First-principles data

crystal, symmetry, case, functional, remark, γ_surf [J/m^2], experiment
SrF2 (010), Amm2, -, r²SCAN, -, 0.70, "SrF2 (fluorite, Fm-3m): surface energy = 0.356 J/m² (controlled cleavage)"
Ta3CoB3 (001), Cmcm, -, r²SCAN, -, 3.57, -
MgCrS2, C2/c, (101) surface, r²SCAN, -, 0.50, -
BaSrCa2Si2 (120), Pmn21, -, r²SCAN, -, 0.75, -
TaNb2N5 (023), Cmcm, -, r²SCAN, -, 1.16, -
Mn2NbAl (210), Fm-3m, -, r²SCAN, -, 2.00, -
BeB9O13(OH)3 (101), P1, -, r²SCAN, -, 0.63, -
cubic boracite Mg3B7O13Cl (110), -, -, r²SCAN, -, 1.18, -
luzonite Ga3AlAs4, P-43m, (310) surface, r²SCAN, perhaps lowered by a distortion, 0.98, -
NaNbF6 (210), Fm-3m, -, r²SCAN, -, 0.18, -
KTlBr4 (111), Pnna, -, r2SCAN+rVV10, -, 0.19, -
Cs2Co3FeTe4, P1, (100) surface, r²SCAN, -, 0.31, -
BNO4 (10-2), P21, -, r2SCAN+rVV10, perhaps lowered by a distortion, 0.18, -
Hg3AsS4Cl, P63mc, (11-20) surface, r2SCAN+rVV10, -, 0.53, -
HfSnF6 (01-12), R-3, -, r²SCAN, -, 0.08, -
Ba3Cd2Sc2P2O5 (105), I4/mmm, -, r²SCAN, -, 0.79, -
SrAg2O2 (100), I41/amd, -, r²SCAN, may be polar, 0.77, -
LaMn2Si2 (104), I4/mmm, -, r²SCAN, -, 1.31, -
HfN, P63/mmc, (10-12) surface, r²SCAN, -, 2.07, -
NbSn (110), P213, -, r²SCAN, -, 1.38, -
MnSiO3 clinopyroxene (120), -, -, r2SCAN+U, -, 1.02, -
MgB2C2 (112), Cmce, -, r²SCAN, -, 1.87, -
Zr4CrCo3As4 (10-1), Pm, -, GGA-PBEsol, -, 1.84, -
LiCa4B3N6 (211), Im-3m, -, r²SCAN, may be polar, 1.47, -
Sr2Mn2ZnAs2O2 (112), I4/mmm, -, r²SCAN, perhaps lowered by a distortion, 1.67, -
BaBiMgOsO6 (0001), R3, -, r²SCAN, may be polar, 0.97, -
Ba6Bi2O11 (201), P1, -, r²SCAN, may be polar, 0.78, -
PtBe2B2, Aea2, (101) surface, r²SCAN, may be polar, 1.74, -
Sr2AgCdSnBi (01-12), P3m1, -, r2SCAN+rVV10, perhaps lowered by a distortion, 0.77, -
Co2Al2Si (10-10), P-3m1, ISPIN = 1, r²SCAN, -, 2.16, -
Fe6Al9Ge, P4mm, "(001) surface, no spin", GGA-PBEsol, -, 1.47, -
Cu3HgS8 (11-20), R-3, -, r2SCAN+rVV10, -, 0.58, -